Simulation summary

When an O atom (bonded to 1 Ga and 2 Zn; 3.43 Å from the defect) at an O vacancy (charge 0; the missing O was bonded to 1 In and 3 Zn; nearest metals Zn at 1.8 Å, In at 1.9 Å, Zn at 2.3 Å and Zn at 2.7 Å) in low-density a-InGaZnO4 model with ρ = 5.24 g·cm⁻³ is calculated with LAK on r2SCAN geometries (remark: such values missed their lab check; a learned potential made the glass), the C_Q (e²qQ/h) of ¹⁷O is 4.60 MHz.